NiCuAl3 in P3m1, neutral copper-on-aluminum antisite (next to 6 Al, 3 Cu and 3 Ni), 30-atom cell, from the pure elements by SevenNet-l3i5 (machine-learned potential) → E_form 0.57 eV
Cs4K3RbHg4Te4 in P222 by MACE-MPA-0 (machine-learned potential) → mean atomic volume 41.9 Å^3/atom
β-LiSn, neutral tin vacancy (site 1 of 2), 24-atom cell by GGA-PBEsol → average DOS within approximately ±0.4 eV of the Fermi level 0.318 states/eV per atom
Fr3TeSe in P3, antimony-for-selenium substitution, 1 in 6 by HSE → substitutional energy 1.72 eV
V4Pd5, (001) slab, about 7 Å thick, with Ni for the outermost Pd by r²SCAN → degree of spin polarisation around E_F 2.90 %, maximum local spin moment 2.111 μ_B
Ca2Pt4AgGa3 in P-4m2, neutral Pt vacancy (site 1 of 3), 30-atom cell by optB88-vdW → average DOS within approximately ±0.4 eV of the Fermi level 0.395 states/eV per atom
Nb5VCoRh in Pmm2 by PET-OMat-S (machine-learned potential) → isotropic shear modulus μ (Hill approximation) 87.63 GPa, modulus of elasticity (Hill average) 228.4 GPa, maximum phonon frequency at Γ (simulation cell) 310.9 cm^-1, ΔH_mix relative to Nb6CoRh (Pm-3) and V6CoRh (Pm-3) 38.40 meV atom⁻¹, Poisson's ratio (Hill) 0.303, speed of sound (longitudinal, polycrystalline) 6.002 km/s
HfNi4Au in F-43m, neutral gold-on-nickel antisite, 24-atom cell, from the pure elements by GGA-PBEsol → E_form 0.74 eV
Ca2Au3Zn6 in P31m, neutral gold vacancy, 33-atom cell, from the pure elements by optB88-vdW (remark: doubtful: it includes the strain energy of another functional's geometry) → E_form 1.33 eV
Zr3Pd4 in R-3, lithium-for-palladium substitution (site 2 of 3), 1 in 16 by BEEF-vdW → substitutional energy 1.06 eV
Li2CuAgO4 in Pmm2 by HISS (remark: doubtful: it includes the strain energy of another functional's geometry) → ΔH_mix relative to Cu3AgO4 (Pmmm) and Li3AgO4 (Pmmm) -18.91 meV atom⁻¹
NbAu in P4/mmm, (110) slab, 8.0 Å film by r²SCAN → E_vac − E_F 4.33 eV
Rb2ReI6 in Fm-3m, (111) slab, 13.0 Å film by TASK (remark: not the ground state) → net spin moment 0.33 μB/atom
KAs4O6Br in P6/mmm, cadmium-for-arsenic substitution, 1 in 12 by HSE (remark: doubtful: it includes the strain energy of another functional's geometry) → substitutional energy 2.62 eV
B20 NiSi in P213, Pb substituting for Ni, 6.25% Pb by r²SCAN → average DOS within approximately ±0.4 eV of the Fermi level 0.322 states/eV per atom
Ta4CoNiAl6 in P2/m by BEEF-vdW → mean atomic volume 14.8 Å^3/atom